Simulation summary

At the r2SCAN+rVV10//rev-vdW-DF2 level, SiClI₂ adsorbed on the Si-terminated HfSi(210) surface (b < c < a) (remark: the same calculation in rev-vdW-DF2 missed its lab check; some starts fell apart, so it may be short-lived) shows a formation energy relative to HCl(g), SiH₄(g), HI(g) and H₂(g) of -4.61 eV. According to PBE0-D3(BJ)//ωB97X-D3(BJ), the gas-phase formation of Al(SiCl₃)(CH₃)Cl and SiCl₃CH₃ from Al(CH₃)₂Cl and Si₂Cl₆ by silylation (remark: not checked against measurements) has an enthalpy of reaction at 298 K of -23.2 kJ mol⁻¹.